{"formula": "trigonal CdY5Si6Te18", "sg": "P321, No. 150", "xc": "r2SCAN+rVV10", "remark": "the magnetic order is undecided", "net spin moment [μB/atom]": 0.0}
{"formula": "AgMnF6", "sg": "P-1", "xc": "hybrid DFT (HSE06)", "remark": "the magnetic order is undecided", "net spin moment [μB/atom]": 0.2}
{"formula": "monoclinic AgBO2", "sg": "Cc, No. 9", "xc": "r2SCANh", "net spin moment [μB/atom]": 0.0}
{"formula": "rhombohedral Ti13C12", "sg": "R-3, No. 148", "xc": "DFT (r2SCAN)", "net spin moment [μB/atom]": 0.0}